First-principles data

DFT (PBEsol) predicts that intermetallic ZnInGa3 (#8) has a lattice constant a of 5.766 Å, a lattice constant b of 5.769 Å, a lattice constant c of 6.413 Å, a density of 6.768 g/cm³, a mean distance to the nearest neighbour of 2.636 Å and a β of the conventional cell of 116.4 °.
DFT (r2SCAN) predicts that PbSnSSe (#160) has a lattice constant a of 4.235 Å, a lattice constant c of 21.04 Å, a density of 6.661 g/cm³ and a mean distance to the nearest neighbour of 2.906 Å.
DFT (r2SCAN) predicts that Mg4InGaSb2N8 (Pm) has a lattice constant a of 5.408 Å, a lattice constant b of 6.697 Å, a lattice constant c of 5.911 Å, a density of 4.944 g/cm³, a mean distance to the nearest neighbour of 2.014 Å and a β of the conventional cell of 90.05 °.
r2SCAN+D3(BJ) gives SiSe2 (#122) a lattice constant a of 5.772 Å, a lattice constant c of 9.177 Å, a density of 4.042 g/cm³, a mean distance to the nearest neighbour of 2.283 Å and a shortest distance from Si to another atom of 2.283 Å. Experiment gives SiSe2 (phase not stated) a density of 3.665 g/cm³.